Relaxed structures from a DFT study of Be on Si's site at the Si core of the 90° Shockley partial in SiC (F-43m)

They can include metastable forms and reference structures, such as a clean host or a free molecule. Learned potentials proposed many of the starting structures, and made any amorphous part.

The defect in the dipole's cell (BeC288Si287), relaxed in r2SCAN:
576
Lattice="15.0888 -15.1411 0.0158 16.9147 15.1411 -0.0209 0 0 12.3218" pbc="T T T"
C 15.718 -12.927 0.016
Si 17.468 -12.284 0.02
C 12.056 -10.417 0.014
C 17.398 -10.396 0.012
Si 13.838 -9.78 0.013
C 8.443 -7.883 0.02
C 13.824 -7.885 0.008
Si 15.609 -7.256 0.006
Si 10.242 -7.244 0.007
C 20.927 -5.378 0.004
Si 22.701 -4.785 0.02
Si 6.624 -4.674 0.018
C 22.754 -2.899 0.021
C 27.85 -2.917 0.008
C 6.576 -2.765 0.017
Si 2.893 -2.192 0.019
C 2.642 -0.305 0.043
Si 0.828 0.323 0.011
C 27.27 2.157 0.007
C 5.887 2.275 -0.003
Si 29.047 2.828 -0.003
C 12.839 4.742 -0.002
C 18.147 4.734 -0.002
C 23.547 4.683 0.03
Si 25.351 5.33 0.007
Si 14.613 5.367 -0.002
Si 19.947 5.358 0.004
C 9.341 7.241 -0.004
C 14.629 7.247 0.003
C 19.969 7.259 0.003
Si 11.103 7.85 0.017
Si 16.397 7.885 -0.001
Si 21.762 7.896 0.009
C 11.084 9.714 0.046
C 16.367 9.773 -0.003
C 21.748 9.805 0.001
Si 12.83 10.354 0.005
Si 18.134 10.411 -0.004
C 18.044 12.301 -0.01
Si 14.476 12.907 -0.015
Si 6.165 0.411 0.06
Si 23.542 2.757 0.065
Si 24.525 -2.323 0.17
C 25.058 -0.5 0.607
C 26.593 -0.494 1.317
C 13.057 -12.937 1.55
C 20.033 -10.361 1.537
C 11.131 -7.89 1.55
C 16.492 -7.885 1.546
C 21.776 -7.877 1.538
Si 12.93 -7.257 1.549
Si 23.546 -7.293 1.548
Si 18.263 -7.25 1.544
C 12.966 -5.355 1.545
C 18.292 -5.368 1.541
Si 20.067 -4.752 1.543
Si 9.369 -4.67 1.52
Si 14.771 -4.733 1.542
C 20.148 -2.867 1.536
C 9.416 -2.758 1.47
C 14.874 -2.839 1.539
Si 11.29 -2.176 1.514
Si 16.69 -2.207 1.533
C 22.169 -0.381 1.486
C 11.583 -0.286 1.517
C 16.919 -0.32 1.518
Si 13.426 0.34 1.525
Si 18.75 0.311 1.493
Si 30.182 0.311 1.515
Be 8.505 0.557 1.464
C 3.27 2.232 1.541
C 13.608 2.218 1.528
C 18.949 2.199 1.523
C 8.41 2.311 1.512
Si 15.402 2.848 1.531
Si 20.788 2.805 1.531
Si 4.991 2.912 1.532
Si 10.133 2.904 1.547
C 15.481 4.733 1.537
C 20.841 4.71 1.542
C 26.243 4.665 1.541
C 10.209 4.77 1.533
Si 6.7 5.406 1.513
Si 11.97 5.368 1.543
Si 17.266 5.367 1.537
C 17.288 7.259 1.54
Si 13.743 7.868 1.546
Si 19.072 7.894 1.541
C 13.716 9.746 1.548
C 19.049 9.791 1.538
Si 15.466 10.394 1.537
Si 20.832 10.438 1.54
C 15.378 12.28 1.526
Si 17.119 12.93 1.527
C 16.899 14.821 1.523
Si 14.82 -12.297 1.555
C 14.741 -10.407 1.552
Si 11.132 -9.807 1.555
Si 16.509 -9.772 1.551
Si 7.545 -7.231 1.562
C 23.544 -5.444 1.557
C 7.553 -5.299 1.554
Si 25.293 -4.838 1.624
C 3.846 -2.803 1.561
Si 21.924 -2.271 1.551
Si 26.968 -2.33 1.555
Si 5.641 -2.134 1.579
C 5.397 -0.243 1.624
Si 3.512 0.351 1.569
Si 26.27 2.726 1.554
Si 22.651 5.329 1.568
C 11.985 7.235 1.553
C 22.667 7.253 1.552
C 25.266 -2.995 1.714
C 24.382 2.107 1.657
Si 23.919 0.232 1.868
Si 8.603 -2.088 3.036
C 9.051 -0.288 2.957
C 19.538 -0.335 3.05
C 29.285 -0.337 3.014
Si 21.335 0.269 3.015
Si 27.407 0.264 2.965
Si 7.576 2.959 3.028
C 15.721 -12.927 3.094
Si 17.47 -12.286 3.1
C 12.052 -10.425 3.092
C 17.397 -10.402 3.091
Si 13.836 -9.785 3.09
Si 19.151 -9.758 3.087
C 8.442 -7.887 3.099
C 13.825 -7.889 3.087
C 19.132 -7.885 3.084
Si 15.609 -7.258 3.085
Si 20.896 -7.271 3.081
Si 10.238 -7.236 3.089
C 15.646 -5.367 3.08
C 20.904 -5.413 3.083
C 10.258 -5.313 3.078
Si 22.67 -4.844 3.089
Si 12.076 -4.706 3.082
Si 17.431 -4.736 3.08
Si 6.655 -4.636 3.101
C 22.677 -3.018 3.087
C 27.853 -2.903 3.102
C 12.152 -2.8 3.079
C 17.532 -2.848 3.073
C 6.651 -2.675 3.105
Si 2.88 -2.196 3.094
Si 14.005 -2.199 3.076
Si 19.323 -2.223 3.072
C 2.644 -0.304 3.091
C 14.231 -0.311 3.075
Si 0.837 0.323 3.074
Si 16.07 0.324 3.064
Si 10.767 0.352 3.086
C 10.996 2.233 3.065
C 16.263 2.21 3.066
C 21.652 2.157 3.094
C 27.245 2.162 3.067
C 5.815 2.363 3.09
Si 18.073 2.84 3.066
Si 29.036 2.817 3.064
Si 12.762 2.852 3.075
C 12.837 4.732 3.08
C 18.15 4.733 3.074
C 23.543 4.681 3.129
C 7.57 4.816 3.058
Si 25.351 5.326 3.089
Si 9.335 5.396 3.07
Si 14.608 5.361 3.079
Si 19.951 5.358 3.081
C 14.627 7.243 3.083
C 9.338 7.252 3.079
C 19.975 7.263 3.08
Si 11.106 7.845 3.099
Si 16.395 7.882 3.08
Si 21.771 7.905 3.088
C 11.093 9.699 3.127
C 16.364 9.77 3.077
C 21.765 9.828 3.081
Si 12.829 10.357 3.093
Si 18.13 10.408 3.076
C 18.036 12.297 3.068
Si 14.471 12.916 3.058
Si 6.022 0.519 3.248
Si 23.53 2.757 3.185
Si 24.358 -2.347 3.266
C 23.843 -0.513 3.731
Si 8.109 0.512 4.291
C 22.301 -0.501 4.401
C 26.737 -0.381 4.55
C 13.042 -12.94 4.626
Si 14.813 -12.303 4.633
C 14.736 -10.412 4.632
C 20.026 -10.357 4.64
Si 11.151 -9.785 4.633
Si 16.506 -9.775 4.631
C 11.142 -7.878 4.626
C 16.489 -7.888 4.627
C 21.775 -7.871 4.625
Si 12.935 -7.251 4.624
Si 18.259 -7.254 4.624
Si 23.546 -7.282 4.635
Si 7.544 -7.234 4.64
C 12.971 -5.353 4.617
C 18.287 -5.374 4.621
C 23.546 -5.427 4.642
C 7.55 -5.306 4.638
Si 20.06 -4.764 4.62
Si 9.365 -4.668 4.63
Si 14.773 -4.731 4.618
C 20.134 -2.89 4.616
C 3.812 -2.833 4.631
C 14.877 -2.839 4.61
C 9.4 -2.748 4.629
Si 21.906 -2.328 4.608
Si 26.964 -2.273 4.632
Si 11.282 -2.152 4.641
Si 16.69 -2.205 4.61
Si 5.581 -2.148 4.637
C 16.914 -0.318 4.601
Si 13.405 0.338 4.632
Si 18.727 0.316 4.591
Si 30.162 0.308 4.574
C 3.252 2.23 4.634
C 13.624 2.219 4.611
C 18.937 2.205 4.61
C 8.429 2.33 4.571
Si 15.409 2.846 4.61
Si 20.768 2.819 4.617
Si 26.34 2.805 4.639
Si 4.975 2.916 4.635
Si 10.181 2.906 4.601
C 15.486 4.733 4.617
C 20.834 4.719 4.625
C 26.279 4.709 4.624
C 10.211 4.772 4.608
Si 22.644 5.34 4.65
Si 6.694 5.41 4.601
Si 11.977 5.372 4.623
Si 17.268 5.365 4.616
C 11.986 7.237 4.636
C 17.288 7.255 4.619
C 22.663 7.257 4.633
Si 13.747 7.868 4.625
Si 19.069 7.886 4.621
C 13.719 9.742 4.627
C 19.039 9.779 4.616
Si 15.466 10.397 4.616
Si 20.818 10.421 4.618
C 15.376 12.287 4.604
Si 17.119 12.932 4.606
C 16.901 14.824 4.589
Si 25.303 -4.826 4.682
C 25.281 -2.973 4.739
C 5.165 -0.286 4.7
C 11.562 -0.268 4.667
Si 3.425 0.336 4.659
C 24.557 2.141 4.742
Si 24.99 0.259 4.954
C 7.814 -0.287 5.992
Si 21.507 0.261 6.044
C 12.193 -2.826 6.148
Si 19.333 -2.219 6.147
Si 8.321 -2.14 6.101
C 14.286 -0.314 6.143
C 19.622 -0.336 6.094
C 29.37 -0.339 6.131
Si 16.082 0.323 6.139
Si 27.572 0.263 6.084
C 21.684 2.159 6.135
C 11.067 2.349 6.149
Si 18.072 2.843 6.15
Si 7.582 2.941 6.112
C 7.573 4.798 6.135
Si 9.339 5.391 6.146
Si 14.477 12.908 6.146
C 15.711 -12.928 6.178
Si 17.459 -12.285 6.182
C 12.056 -10.418 6.175
C 17.394 -10.397 6.174
Si 13.839 -9.781 6.173
Si 19.146 -9.739 6.17
C 8.443 -7.884 6.181
C 13.825 -7.885 6.167
C 19.136 -7.865 6.166
Si 15.609 -7.255 6.166
Si 10.243 -7.245 6.167
Si 20.905 -7.248 6.163
C 15.645 -5.363 6.161
C 20.927 -5.375 6.166
C 10.274 -5.335 6.154
Si 22.701 -4.784 6.181
Si 6.603 -4.697 6.177
Si 12.09 -4.718 6.157
Si 17.431 -4.733 6.16
C 22.754 -2.898 6.182
C 27.85 -2.916 6.169
C 6.527 -2.807 6.176
C 17.534 -2.842 6.152
Si 2.882 -2.195 6.18
Si 14.028 -2.199 6.151
C 2.623 -0.308 6.207
Si 0.819 0.321 6.174
Si 6.05 0.361 6.198
C 16.269 2.211 6.15
C 27.27 2.157 6.169
C 5.87 2.258 6.158
Si 23.541 2.756 6.226
Si 29.048 2.827 6.159
Si 12.817 2.9 6.153
C 18.148 4.734 6.158
C 23.546 4.682 6.19
C 12.864 4.765 6.162
Si 25.351 5.329 6.168
Si 14.625 5.379 6.159
Si 19.946 5.355 6.164
C 9.339 7.246 6.157
C 14.636 7.256 6.165
C 19.965 7.253 6.164
Si 11.103 7.854 6.178
Si 16.4 7.889 6.16
Si 21.756 7.887 6.17
C 11.084 9.717 6.207
C 16.366 9.775 6.158
C 21.733 9.788 6.161
Si 12.83 10.356 6.166
Si 18.131 10.41 6.156
C 18.037 12.298 6.151
Si 24.525 -2.323 6.33
Si 10.904 0.502 6.276
C 25.058 -0.499 6.768
Si 8.81 0.511 7.33
C 26.594 -0.493 7.479
C 9.415 -2.736 7.613
C 22.167 -0.38 7.646
C 8.445 2.325 7.635
C 13.057 -12.937 7.713
Si 14.819 -12.297 7.719
C 14.74 -10.407 7.714
C 20.029 -10.365 7.698
Si 11.133 -9.808 7.716
Si 16.508 -9.772 7.714
C 11.132 -7.892 7.71
C 16.491 -7.884 7.707
C 21.774 -7.875 7.699
Si 12.931 -7.258 7.708
Si 23.545 -7.29 7.709
Si 7.546 -7.232 7.723
Si 18.261 -7.248 7.706
C 12.969 -5.357 7.702
C 18.291 -5.366 7.702
C 23.543 -5.442 7.718
C 7.554 -5.3 7.712
Si 9.371 -4.665 7.671
Si 14.772 -4.732 7.701
Si 20.066 -4.75 7.704
C 20.147 -2.865 7.696
C 3.833 -2.813 7.724
C 14.879 -2.838 7.697
Si 21.923 -2.271 7.711
Si 26.969 -2.329 7.716
Si 11.337 -2.157 7.673
Si 16.694 -2.204 7.692
Si 5.619 -2.144 7.739
C 11.759 -0.303 7.719
C 16.929 -0.316 7.675
Si 3.493 0.344 7.741
Si 13.497 0.328 7.697
Si 18.754 0.313 7.653
Si 30.183 0.311 7.68
C 3.262 2.229 7.704
C 13.643 2.219 7.693
C 18.953 2.201 7.685
Si 26.27 2.726 7.715
Si 20.789 2.806 7.692
Si 4.983 2.905 7.688
Si 15.419 2.851 7.694
Si 10.194 2.951 7.677
C 15.492 4.737 7.699
C 20.843 4.71 7.703
C 26.244 4.664 7.703
C 10.217 4.799 7.696
Si 22.652 5.329 7.729
Si 6.693 5.41 7.672
Si 11.985 5.383 7.7
Si 17.272 5.37 7.699
C 11.989 7.245 7.715
C 17.29 7.26 7.701
C 22.667 7.252 7.712
Si 13.748 7.874 7.706
Si 19.072 7.892 7.702
C 13.717 9.751 7.709
C 19.045 9.788 7.7
Si 15.467 10.396 7.699
Si 20.826 10.432 7.7
C 15.378 12.282 7.689
Si 17.119 12.931 7.691
C 16.902 14.822 7.693
Si 25.293 -4.837 7.785
C 5.342 -0.257 7.797
C 24.381 2.107 7.818
C 25.266 -2.994 7.875
Si 23.918 0.233 8.029
C 9.107 -0.276 9.046
Si 27.406 0.264 9.127
Si 19.151 -9.758 9.248
C 13.824 -7.889 9.248
C 19.132 -7.885 9.245
Si 15.608 -7.257 9.246
Si 20.895 -7.27 9.242
Si 10.239 -7.236 9.246
C 15.645 -5.366 9.242
C 20.903 -5.412 9.244
C 10.262 -5.31 9.232
Si 12.084 -4.713 9.24
Si 17.431 -4.734 9.241
C 22.676 -3.017 9.248
C 12.173 -2.815 9.239
C 17.532 -2.845 9.235
Si 14.025 -2.198 9.238
Si 19.323 -2.221 9.234
Si 8.613 -2.104 9.188
C 19.539 -0.333 9.213
C 29.285 -0.337 9.177
Si 0.843 0.324 9.248
Si 10.868 0.347 9.204
Si 16.102 0.324 9.235
Si 21.336 0.27 9.177
C 11.011 2.237 9.21
C 16.275 2.212 9.234
C 27.245 2.162 9.228
C 5.825 2.351 9.238
Si 18.079 2.842 9.231
Si 29.036 2.817 9.226
Si 12.781 2.857 9.223
Si 7.573 2.959 9.18
C 12.843 4.736 9.238
C 18.154 4.736 9.237
C 7.576 4.812 9.204
Si 9.337 5.404 9.23
Si 14.614 5.364 9.237
Si 19.954 5.36 9.243
C 14.629 7.245 9.244
C 9.338 7.257 9.241
C 19.977 7.266 9.242
Si 16.397 7.884 9.241
Si 21.773 7.907 9.248
C 16.365 9.772 9.239
C 21.769 9.831 9.24
Si 18.132 10.41 9.238
C 18.039 12.299 9.232
Si 14.471 12.917 9.22
C 15.723 -12.927 9.259
Si 17.473 -12.287 9.264
C 12.052 -10.425 9.253
C 17.398 -10.402 9.254
Si 13.836 -9.784 9.252
C 8.443 -7.885 9.26
Si 22.67 -4.844 9.251
Si 6.66 -4.636 9.258
C 27.853 -2.902 9.264
C 6.661 -2.669 9.259
Si 2.885 -2.195 9.261
C 2.657 -0.304 9.276
C 14.295 -0.312 9.252
C 21.653 2.158 9.256
Si 23.53 2.758 9.347
C 23.544 4.682 9.291
Si 25.352 5.327 9.25
Si 11.107 7.849 9.26
C 11.093 9.701 9.289
Si 12.83 10.359 9.255
Si 24.357 -2.347 9.427
Si 6.052 0.504 9.389
C 23.843 -0.512 9.892
Si 8.162 0.525 10.424
C 22.301 -0.501 10.563
C 26.736 -0.381 10.711
Si 30.162 0.308 10.737
C 8.425 2.343 10.707
Si 10.166 2.91 10.733
C 13.043 -12.94 10.788
Si 14.815 -12.302 10.795
C 14.737 -10.411 10.794
C 20.033 -10.359 10.797
Si 11.151 -9.784 10.794
Si 16.506 -9.775 10.793
C 11.141 -7.877 10.787
C 16.489 -7.887 10.788
C 21.778 -7.875 10.783
Si 12.936 -7.252 10.787
Si 18.259 -7.254 10.785
Si 23.547 -7.282 10.798
Si 7.546 -7.23 10.802
C 12.972 -5.355 10.78
C 18.287 -5.374 10.782
C 23.545 -5.427 10.804
C 7.557 -5.298 10.798
Si 20.06 -4.764 10.782
Si 25.302 -4.826 10.844
Si 9.373 -4.668 10.785
Si 14.775 -4.732 10.781
C 20.134 -2.89 10.778
C 3.834 -2.82 10.794
C 14.881 -2.841 10.778
C 9.425 -2.746 10.777
Si 21.906 -2.327 10.77
Si 26.963 -2.273 10.794
Si 11.302 -2.184 10.788
Si 16.694 -2.205 10.777
Si 5.614 -2.137 10.807
C 11.585 -0.292 10.794
C 16.925 -0.318 10.777
Si 3.471 0.342 10.836
Si 13.449 0.339 10.781
Si 18.733 0.316 10.761
C 3.269 2.231 10.795
C 13.615 2.218 10.775
C 18.939 2.206 10.775
Si 15.41 2.848 10.772
Si 20.77 2.821 10.781
Si 26.34 2.806 10.801
Si 4.991 2.915 10.791
C 15.484 4.733 10.778
C 20.836 4.722 10.788
C 26.279 4.71 10.785
C 10.211 4.77 10.764
Si 22.646 5.342 10.812
Si 6.701 5.404 10.761
Si 11.975 5.37 10.778
Si 17.269 5.366 10.778
C 11.986 7.235 10.796
C 17.289 7.257 10.78
C 22.666 7.262 10.794
Si 13.746 7.866 10.785
Si 19.072 7.89 10.782
C 13.72 9.741 10.788
C 19.046 9.785 10.778
Si 15.467 10.397 10.778
Si 20.829 10.43 10.78
C 15.377 12.287 10.766
Si 17.12 12.932 10.769
C 16.901 14.824 10.755
C 25.28 -2.974 10.9
C 5.252 -0.271 10.894
C 24.556 2.141 10.903
Si 24.989 0.259 11.115
C 8.153 -0.229 12.171
Si 21.509 0.261 12.207
Si 27.571 0.263 12.244
Si 19.151 -9.74 12.329
C 19.138 -7.866 12.325
Si 20.907 -7.252 12.323
C 15.645 -5.364 12.324
C 10.273 -5.334 12.316
Si 12.089 -4.722 12.321
Si 17.432 -4.734 12.322
C 12.188 -2.826 12.316
C 17.535 -2.844 12.317
Si 14.023 -2.206 12.317
Si 19.334 -2.22 12.31
Si 8.398 -2.106 12.28
C 14.261 -0.317 12.317
C 19.626 -0.337 12.26
C 29.366 -0.34 12.291
Si 16.075 0.322 12.309
Si 10.915 0.472 12.312
C 16.26 2.209 12.314
C 21.685 2.159 12.297
C 10.988 2.289 12.302
Si 18.069 2.843 12.313
Si 7.609 2.932 12.302
Si 12.781 2.876 12.313
C 7.579 4.796 12.292
Si 9.34 5.385 12.31
